DFT results

Q: What does ωB97M-V/C-PCM//B3LYP-D4 give for ethylenediamine-promoted Ge–Si bond hydrolysis of the SiGe cluster model Ge(SiH3)(OH)2-SiH3 in water (explicit solvation by 3 further H2O, 1 mol dm⁻³ etchant, by an associative mechanism) (remark: this method missed its lab check)?
A: The Gibbs free energy of the reactant complex relative to the separated reactants at 25 °C is 7.6 kJ/mol, the free-energy difference at 25 °C (first intermediate, an adduct, minus separated reactants) is 36.4 kJ/mol, the G(TS2) − G(separated reactants) for the Ge–Si bond-breaking step at 25 °C is 90.2 kJ/mol, the Gibbs free energy change at 25 °C from the separated reactants to the second intermediate, with the bond broken and a new group bonded to the central atom is 86.2 kJ/mol, the Gibbs free energy of TS3 (H transfer) relative to the separated reactants at 25 °C is 90.9 kJ/mol and the ΔG of the product complex vs. separated reactants (25 °C) is -19.1 kJ/mol.